First-principles data

rev-vdW-DF2 gives NO adsorbed on Ir(111) precovered with 2.5 Me-amd per nm² (1.61 nm² cell, Me-amd: N,N'-dimethylacetamidinate) a shortest N–Ir bond length between adsorbate and surface of 2.06 angstrom and a N–O bond distance in the adsorbate of 1.24 angstrom.